Computed values

AlMe2Cl adsorbed on α-cristobalite SiO2(101) with 4.9 Si-H per nm², undissociated, 0.61 molecules/nm² | CCSD(T)-corrected RPA+rSE//r2SCAN+rVV10 (remark: not checked against measurements; counts from the monomer, though the vapour can be largely dimers) | energy of adsorption, negative when adsorption is favorable -0.62 eV